Within PBEsol ΔSCF on r²SCAN+rVV10 geometries, a surface Cu atom (bonded to 9 Cu, and to Pt of the adsorbate; 0.1 Å above the adsorbate-free surface's top heavy atom; one of 3 alike) beside the adsorbed product of the step Pt(MeCp)Me3 → Pt(MeCp)Me2* + Me* on pristine copper (111) substrate (adsorbed at an areal density of 1.14/nm²) (remark: its lab check passed, but had no case like this; the product may have lower forms) is found to have a Cu 2p3/2 BE (vs. E_F, one-point calibration to experiment) of 932.49 eV and a Cu 2p3/2 BE shift from the substrate signal of -0.32 eV. an extra Rh atom in amorphous Ta3N5 (charge +3, mean over cells' lowest sites) was studied in r2SCAN (remark: this method missed its lab check; a learned potential made the glass), where its first-neighbour distance of the Rh atom equals 1.96 angstrom. Within B3LYP-D4/C-PCM with no outer waters, the neutral complex [Sn(C₁₀H₁₂N₂O₈)(H₂O)₂] in water (square antiprismatic, singlet, ligand bound by 2 amine N and 4 carboxyl O; ligand, in any protonation state: ethylenediaminetetraacetate) is found to have a shortest tin–carboxyl oxygen bond length of 2.119 angstrom, a d_max(Sn–O_carboxyl) of 2.139 angstrom, a distance from the Sn center to the coordinated amine nitrogen of 2.411 angstrom, a d_min(Sn–OH2) of 2.354 angstrom and a max. tin–water bond length r(Sn–O_w) of 2.359 angstrom. Within r²SCAN+rVV10, the reaction Ta-N + CH3OH → Ta-OCH3 + H-N of one molecule with one Ta-N bond in Ta₃N₅ in the amorphous state (one scissile bond of 1.98 Å selected for a low-lying transition state, with 5 N around the target Ta and 3 Ta around the leaving N, whose other bonds are at 95° and 159° to it) (remark: this method missed its lab check on reaction energies; a learned potential made the glass; the search is unsure in glasses with a metal; the attacked bond doesn't fully break) is found to have a net reaction energy E_rxn (reference: molecule in vacuum and empty glass matrix, negative values favorable) of 0.52 eV. the reaction ScCp3* → ScCp2* + (Cp)* on Al/Sc-terminated Al3Sc(111) precovered with 3.4 C2H5 per nm² (A = 2.03 nm²) was studied in harmonic transition-state theory on rev-vdW-DF2 (remark: this method missed its lab check on clean surfaces' barriers; the layer rearranges into a higher form than its reference, and a lower one may exist; any barrier to entering the layer is left out; only an estimate, as no saddle converged; may be too fast, as any rise to the separated fragments isn't counted), where its log10 of the reactive uptake coefficient at 300 °C, excluding site blocking by the layer equals -0.1. The band of the Al-O stretch of OH bonded to two Al (mixed with the bend of OH bonded to two Al; one mode per cell) at the reacting site before the step O-H* + (O)2MoF4* → (O)3MoF3* + HF (earlier: MoF6 binds at O-H and loses F as HF, then the grafted group loses F as HF to another O-H) on hydroxylated α-Al2O3(0001), with 15.3 bridging OH per nm² (1.4 nm² cell) was studied in rev-vdW-DF2 (remark: not checked against measurements; less sure, as it couples to atoms that were held), where its out-of-plane IR intensity per cell equals 0.0 km/mol. the gas-phase reaction Ru(dmpd)2 + SiH(NH2)3 → RuH(dmpd) + Si(NH2)3(CH(C(CH2)(CH3))2) (second reactant: a molecular model of a hydride on nitride; surface modeled: silicon nitride; dmpd: 2,4-dimethylpentadienyl) was studied in ωB97X-D3(BJ), where its d(Ru-C) for the reacting bond of reactant 1 equals 2.15 angstrom, its BO_Mayer(Ru–C) of the reacting bond in reactant 1 equals 2.79, its Hirshfeld partial charge on the Ru atom of the first reactant equals 0.38 e, its d(Si–H) of the reacting bond in the second reactant equals 1.49 angstrom, its Si-H Mayer BO (reacting bond, reactant 2) equals 0.95 and its Hirshfeld charge of the silicon atom in the second reactant equals 0.42 e. O interstitial near the amorphous HfO₂/amorphous InGaZnO₄ interface (z = 5.5 Å into a-HfO₂ (z = 0 at interface 2), bonding neighbors: q = +2, 2 Hf + 1 O, and q = -2, 3 Hf) was studied in r2SCAN (remark: one site in one model; the glass itself may hold the carrier; the defect moves or rebonds away from this site; not converged with the cell's size; the same calculation in HSE06 missed its lab check), where its ε(0/-2) − E_VBM, a-InGaZnO₄ equals 1.19 eV.